Relaxed structures from a DFT study of an adatom of N on free-standing monolayer GaSe

They can include metastable forms and reference structures, such as a clean host or a free molecule. Learned potentials proposed many of the starting structures, and made any amorphous part.

A slab (Ga72NSe72, charge +1, net moment 2 μB), relaxed in rev-vdW-DF2:
145
Lattice="22.7553 0 0 -11.3777 19.7067 0 0 0 21" pbc="T T F"
Se 3.814 2.201 7.94
Se 7.604 2.197 7.928
Se 11.392 2.195 7.938
Se 1.904 5.489 7.937
Se 5.705 5.486 7.928
Se 9.498 5.483 7.935
Se 3.793 8.765 7.929
Se 7.597 8.767 7.938
Se 1.886 12.038 7.944
Se 5.681 12.04 7.935
Se -0.009 15.321 7.945
Se -5.672 18.611 7.938
Se -1.89 18.608 7.929
Se 1.89 18.606 7.935
Se 0.019 2.198 8.005
Se 15.182 2.196 7.966
Se 18.972 2.185 8.012
Se -1.895 5.46 7.985
Se 13.286 5.479 7.955
Se 17.073 5.467 7.978
Se -3.796 8.75 7.967
Se -0.007 8.751 7.954
Se 11.389 8.765 7.955
Se 15.172 8.76 7.969
Se -5.698 12.043 7.967
Se -1.907 12.037 7.953
Se 9.493 12.049 7.966
Se 13.271 12.052 7.979
Se -7.597 15.336 7.985
Se -3.802 15.324 7.955
Se 3.782 15.321 7.955
Se 7.572 15.324 7.982
Se 11.378 15.338 8.013
Se -9.464 18.624 8.006
Se 5.681 18.601 7.983
Se 9.509 18.627 8.103
Ga 3.85 0.026 9.135
Ga 7.605 0.01 9.11
Ga 11.372 0.006 9.113
Ga 15.135 0.007 9.125
Ga 18.93 0.001 9.15
Ga 1.947 3.321 9.134
Ga 5.719 3.301 9.112
Ga 9.495 3.295 9.114
Ga 13.272 3.294 9.134
Ga 0.012 6.57 9.142
Ga 3.811 6.58 9.11
Ga 7.601 6.574 9.114
Ga 11.385 6.573 9.13
Ga 15.171 6.571 9.15
Ga 1.896 9.846 9.123
Ga 5.691 9.844 9.113
Ga 9.489 9.846 9.134
Ga -5.688 9.853 9.149
Ga -1.9 9.851 9.139
Ga 13.277 9.852 9.15
Ga -3.796 13.136 9.14
Ga -0.01 13.131 9.128
Ga 3.781 13.121 9.126
Ga 7.574 13.103 9.125
Ga -5.682 16.432 9.142
Ga -1.902 16.425 9.123
Ga 1.876 16.42 9.126
Ga 5.659 16.404 9.147
Ga 0.07 0.04 9.197
Ga -1.881 3.291 9.181
Ga 17.058 3.293 9.169
Ga -3.792 6.571 9.158
Ga -7.583 13.137 9.158
Ga 11.381 13.126 9.17
Ga -9.468 16.432 9.183
Ga 9.465 16.393 9.151
Ga 3.914 0.033 11.589
Ga 7.622 0.014 11.569
Ga 11.355 0.007 11.572
Ga 15.058 0.016 11.581
Ga 18.672 0.072 11.597
Ga -1.862 3.285 11.637
Ga 5.732 3.309 11.571
Ga 9.495 3.298 11.573
Ga 13.264 3.298 11.593
Ga 17.05 3.298 11.632
Ga 1.985 3.371 11.589
Ga -3.79 6.571 11.616
Ga 0.014 6.573 11.601
Ga 3.823 6.593 11.569
Ga 7.604 6.574 11.572
Ga 11.384 6.572 11.59
Ga 15.169 6.572 11.609
Ga 1.893 9.843 11.582
Ga 5.684 9.828 11.571
Ga 9.488 9.837 11.593
Ga -5.688 9.854 11.608
Ga -1.9 9.851 11.598
Ga 13.276 9.85 11.609
Ga 7.543 13.031 11.581
Ga -7.582 13.139 11.616
Ga -3.796 13.135 11.598
Ga -0.016 13.128 11.586
Ga 3.766 13.107 11.585
Ga 11.381 13.117 11.632
Ga 9.397 16.135 11.598
Ga -5.678 16.432 11.602
Ga -1.907 16.424 11.582
Ga 1.857 16.414 11.585
Ga 5.612 16.377 11.603
Ga -9.464 16.452 11.638
Ga 0.306 0.177 11.658
Se 3.848 2.221 12.767
Se 7.61 2.199 12.754
Se 11.377 2.19 12.762
Se 15.151 2.185 12.787
Se 18.969 2.178 12.827
Se 0.109 2.33 12.831
Se -1.887 5.477 12.795
Se 1.942 5.528 12.781
Se 5.711 5.49 12.754
Se 9.49 5.478 12.763
Se 13.273 5.476 12.782
Se 17.067 5.478 12.804
Se -3.791 8.759 12.79
Se 0 8.759 12.775
Se 3.797 8.762 12.764
Se 7.586 8.756 12.762
Se 11.379 8.755 12.782
Se 15.172 8.759 12.79
Se -5.687 12.043 12.79
Se -1.902 12.039 12.778
Se 1.878 12.028 12.768
Se 5.653 11.999 12.777
Se 9.468 12.028 12.787
Se 13.278 12.041 12.804
Se 7.474 15.204 12.813
Se -7.578 15.333 12.795
Se -3.792 15.327 12.775
Se -0.022 15.318 12.768
Se 3.737 15.295 12.78
Se 11.37 15.338 12.827
Se -9.304 18.637 12.831
Se -5.618 18.624 12.781
Se -1.89 18.614 12.764
Se 1.842 18.602 12.778
Se 5.528 18.576 12.813
N 10.364 19.117 12.812
Se 8.884 18.268 13.072

A slab (Ga72NSe72, net moment 1 μB), relaxed in rev-vdW-DF2:
145
Lattice="22.7553 0 0 -11.3777 19.7067 0 0 0 21" pbc="T T F"
Se 3.807 2.197 7.806
Se 7.599 2.195 7.795
Se 11.392 2.194 7.799
Se 15.186 2.194 7.819
Se -1.892 5.451 7.841
Se 1.898 5.475 7.804
Se 5.702 5.481 7.793
Se 9.497 5.481 7.797
Se 13.287 5.477 7.815
Se 17.076 5.46 7.838
Se -3.796 8.748 7.822
Se -0.007 8.747 7.814
Se 3.792 8.761 7.788
Se 7.597 8.767 7.796
Se 11.388 8.766 7.813
Se 15.172 8.759 7.826
Se -5.699 12.045 7.823
Se -1.908 12.037 7.81
Se 1.886 12.037 7.8
Se 5.682 12.043 7.789
Se 9.494 12.054 7.816
Se 13.268 12.058 7.837
Se -7.602 15.342 7.843
Se -3.806 15.327 7.817
Se -0.011 15.322 7.802
Se 3.783 15.322 7.805
Se 7.581 15.334 7.842
Se -5.686 18.612 7.806
Se -1.894 18.609 7.792
Se 1.892 18.606 7.792
Se 5.691 18.605 7.84
Se 0.014 2.151 7.924
Se 18.98 2.173 7.877
Se 11.372 15.352 7.878
Se -9.507 18.644 7.926
Se 9.514 18.632 7.912
Ga 3.826 0.022 9.012
Ga 7.594 0.005 8.975
Ga 11.375 0.001 8.972
Ga 15.151 0.001 8.982
Ga 1.932 3.301 9.01
Ga 5.705 3.293 8.978
Ga 9.494 3.291 8.975
Ga 13.282 3.287 8.991
Ga 17.074 3.276 9.029
Ga -3.786 6.562 9.012
Ga 0.007 6.56 9.002
Ga 3.802 6.573 8.971
Ga 7.598 6.575 8.973
Ga 11.387 6.574 8.987
Ga 15.178 6.567 9.005
Ga -1.9 9.848 8.994
Ga 1.895 9.845 8.978
Ga -5.687 9.854 9.002
Ga 5.69 9.85 8.968
Ga 9.488 9.859 8.987
Ga 13.277 9.861 9.004
Ga -7.587 13.147 9.013
Ga -3.798 13.137 8.995
Ga -0.01 13.132 8.982
Ga 3.784 13.127 8.977
Ga 7.578 13.12 8.98
Ga 11.374 13.148 9.027
Ga -5.693 16.433 9.006
Ga -1.904 16.424 8.982
Ga 1.883 16.419 8.98
Ga 5.666 16.41 9.005
Ga 9.463 16.434 9.036
Ga 7.582 19.687 9.037
Ga -1.88 3.281 9.057
Ga -9.475 16.438 9.059
Ga -0.002 0 9.2
Ga 7.615 0.007 11.432
Ga 11.367 0.001 11.429
Ga 15.103 0.003 11.435
Ga 5.717 3.3 11.437
Ga 9.497 3.293 11.433
Ga 13.282 3.288 11.449
Ga 3.814 6.589 11.428
Ga 7.601 6.577 11.43
Ga 11.387 6.574 11.445
Ga 1.894 9.844 11.436
Ga 5.685 9.842 11.425
Ga 9.489 9.857 11.446
Ga -0.013 13.13 11.44
Ga 3.773 13.116 11.436
Ga 7.554 13.076 11.433
Ga -1.905 16.424 11.44
Ga 1.868 16.415 11.438
Ga 3.881 0.026 11.462
Ga -1.86 3.279 11.511
Ga 1.963 3.344 11.46
Ga 17.085 3.263 11.487
Ga -3.785 6.566 11.47
Ga 0.011 6.565 11.462
Ga 15.179 6.565 11.463
Ga -1.9 9.85 11.451
Ga -5.687 9.854 11.46
Ga 13.275 9.863 11.462
Ga -7.583 13.145 11.471
Ga -3.797 13.136 11.453
Ga 11.369 13.163 11.485
Ga 9.386 16.348 11.498
Ga -5.686 16.433 11.466
Ga 5.627 16.387 11.461
Ga -9.466 16.457 11.512
Ga 7.478 19.654 11.499
Ga 0.103 0.06 11.684
Se 3.844 2.219 12.64
Se 7.611 2.198 12.611
Se 11.384 2.189 12.615
Se 15.163 2.178 12.639
Se 1.939 5.525 12.639
Se 5.709 5.492 12.61
Se 9.491 5.48 12.617
Se 13.276 5.474 12.632
Se 17.074 5.465 12.649
Se -3.792 8.76 12.64
Se 0.001 8.761 12.627
Se 3.799 8.765 12.615
Se 7.587 8.764 12.611
Se 11.379 8.761 12.631
Se 15.172 8.759 12.638
Se -5.687 12.041 12.64
Se -1.901 12.039 12.629
Se 1.881 12.03 12.617
Se 5.662 12.012 12.621
Se 9.468 12.041 12.637
Se 13.27 12.053 12.648
Se 7.492 15.232 12.648
Se -3.79 15.325 12.629
Se -0.018 15.319 12.619
Se 3.742 15.296 12.63
Se -5.622 18.623 12.643
Se -1.886 18.613 12.619
Se 1.858 18.603 12.624
Se 18.983 2.149 12.669
Se 0.098 2.336 12.702
Se -1.891 5.487 12.658
Se -7.571 15.324 12.661
Se 11.354 15.363 12.67
Se -9.304 18.624 12.702
Se 5.559 18.578 12.65
Se 8.935 18.297 13.089
N 10.496 19.181 13.212

A slab (Ga72NSe72, charge -1), relaxed in rev-vdW-DF2:
145
Lattice="22.7553 0 0 -11.3777 19.7067 0 0 0 21" pbc="T T F"
Se 11.356 2.196 7.719
Se 15.156 2.197 7.718
Se 18.954 2.195 7.748
Se -1.894 5.466 7.74
Se 9.461 5.479 7.744
Se 13.253 5.486 7.719
Se 17.053 5.482 7.718
Se -3.788 8.757 7.71
Se 11.363 8.773 7.744
Se 15.154 8.773 7.719
Se -5.68 12.041 7.712
Se -1.881 12.033 7.726
Se 1.913 12.033 7.74
Se -3.782 15.321 7.737
Se 0.016 15.318 7.726
Se -1.892 18.604 7.712
Se 1.897 18.608 7.71
Se 5.694 18.613 7.739
Se 3.762 2.164 7.829
Se 7.556 2.191 7.756
Se 1.889 5.437 7.797
Se 5.673 5.455 7.781
Se 0.011 8.738 7.75
Se 3.797 8.743 7.76
Se 7.582 8.761 7.762
Se 5.704 12.047 7.76
Se 9.491 12.067 7.782
Se 13.258 12.067 7.757
Se -7.58 15.336 7.779
Se 3.814 15.327 7.75
Se 7.613 15.353 7.798
Se 11.384 15.367 7.829
Se -5.697 18.603 7.782
Se -0.015 2.12 7.928
Se -9.51 18.627 7.928
Se 9.531 18.658 7.926
Ga 11.378 -0.001 8.887
Ga 15.166 0.004 8.895
Ga 9.461 3.282 8.916
Ga 13.258 3.291 8.893
Ga 17.054 3.291 8.905
Ga -0.009 6.55 8.947
Ga 7.569 6.566 8.939
Ga 11.362 6.578 8.912
Ga 15.157 6.579 8.893
Ga 18.958 6.568 8.896
Ga -1.893 9.841 8.904
Ga 1.901 9.844 8.927
Ga -5.687 9.851 8.887
Ga 5.687 9.855 8.937
Ga 9.476 9.869 8.939
Ga 13.265 9.872 8.916
Ga -7.57 13.131 8.914
Ga -3.783 13.126 8.902
Ga 0.013 13.13 8.907
Ga 3.803 13.137 8.927
Ga -5.672 16.411 8.947
Ga -1.882 16.419 8.902
Ga 1.907 16.425 8.904
Ga 5.7 16.439 8.946
Ga -3.782 19.697 8.915
Ga 18.933 0.023 8.971
Ga 1.878 3.265 9.035
Ga 5.66 3.263 8.976
Ga 20.825 3.296 8.973
Ga 3.78 6.554 8.956
Ga 7.591 13.156 8.956
Ga 11.382 13.175 8.977
Ga 9.489 16.448 9.036
Ga -9.455 16.415 9.051
Ga -7.568 19.688 9.052
Ga -11.351 19.688 9.288
Ga 13.251 3.294 11.35
Ga 15.151 6.583 11.35
Ga -5.679 9.841 11.343
Ga 0.012 19.704 11.343
Ga 15.133 0.005 11.351
Ga 18.861 0.021 11.418
Ga 5.639 3.239 11.436
Ga 9.46 3.282 11.373
Ga 17.037 3.301 11.363
Ga 20.794 3.356 11.421
Ga -0.016 6.56 11.408
Ga 3.779 6.559 11.413
Ga 7.568 6.563 11.396
Ga 11.362 6.578 11.369
Ga 18.942 6.594 11.353
Ga -1.892 9.841 11.362
Ga 1.901 9.847 11.384
Ga 5.686 9.855 11.394
Ga 9.48 9.874 11.397
Ga 13.265 9.873 11.373
Ga -7.533 13.083 11.366
Ga -3.767 13.11 11.361
Ga 0.017 13.127 11.364
Ga 3.8 13.136 11.384
Ga 7.587 13.154 11.413
Ga 11.395 13.209 11.437
Ga -5.62 16.381 11.406
Ga -1.861 16.414 11.361
Ga 1.908 16.425 11.362
Ga 5.688 16.44 11.408
Ga -3.725 19.689 11.366
Ga 1.843 3.262 11.491
Ga -9.345 16.396 11.52
Ga 9.474 16.481 11.493
Ga -7.501 19.61 11.522
Ga 22.698 0.022 11.804
Se 11.368 2.187 12.529
Se 15.133 2.201 12.527
Se 13.26 5.482 12.533
Se 17.038 5.499 12.528
Se -3.801 8.767 12.538
Se 15.167 8.767 12.529
Se -5.646 11.993 12.545
Se -1.873 12.025 12.54
Se 0.026 15.315 12.54
Se -1.836 18.6 12.545
Se 1.881 18.615 12.537
Se 3.764 2.157 12.646
Se 7.591 2.169 12.564
Se 18.891 2.231 12.58
Se -1.958 5.55 12.583
Se 1.888 5.497 12.607
Se 5.682 5.462 12.582
Se 9.477 5.472 12.556
Se -0.001 8.766 12.557
Se 3.794 8.762 12.574
Se 7.584 8.761 12.569
Se 11.377 8.763 12.556
Se 1.903 12.039 12.556
Se 5.686 12.04 12.574
Se 13.296 12.048 12.564
Se 9.49 12.058 12.582
Se -7.442 15.19 12.604
Se -3.719 15.284 12.553
Se 3.785 15.325 12.557
Se 7.56 15.323 12.606
Se 11.397 15.376 12.646
Se -5.507 18.556 12.603
Se 5.587 18.628 12.582
Se -0.128 2.373 12.679
Se 9.245 18.631 12.681
Se -8.953 18.305 13.055
N -10.489 19.156 13.29
